DFT results

Pd3AgBi [P21/m] | r²SCAN | formation energy -0.18 eV per atom
BiKTl [C2/m] | r²SCAN+rVV10 | formation energy -0.33 eV per atom
C7H3Br2NO [P-1] | r²SCAN+rVV10 | formation energy -0.02 eV per atom
CaS$_3$Zr [Pnma] | r²SCAN | formation energy -2.02 eV per atom
Ag$_2$I$_4$Mn [P$\bar{4}$2m] | r²SCAN+U+rVV10 | formation energy -0.46 eV per atom
AcAlIrO$_6$ [P312] | r²SCAN | formation energy -2.33 eV per atom
CaCdI4 [C2/m] | r²SCAN+rVV10 | formation energy -1.27 eV per atom
C$_{13}$H$_{13}$NO$_2$ [P$\bar{1}$] | r²SCAN+rVV10 | formation energy -0.18 eV per atom
Y2ScAg3 [P4/mmm] | r²SCAN | formation energy -0.29 eV per atom
ordered Cs$_{0.25}$Rb$_{0.5}$K$_{0.25}$Au [R$\bar{3}$m] | r²SCAN | formation energy -0.31 eV per atom
FePt2 [Cmcm] | r²SCAN | formation energy -0.29 eV per atom
Cs3AcPu2Se6 [C2/m] | r²SCAN+rVV10 | formation energy -1.91 eV per atom
HfNi$_8$Sc$_3$ [R3m] | r²SCAN | formation energy -0.48 eV per atom
AsB$_2$Cr$_5$ [I4/mcm] | r²SCAN | formation energy -0.21 eV per atom
Pt$_3$Si$_4$VY$_2$ [P$\bar{4}$m2] | r²SCAN | formation energy -1.07 eV per atom
AgPt2S4 [Fd-3m] | r²SCAN | formation energy -0.34 eV per atom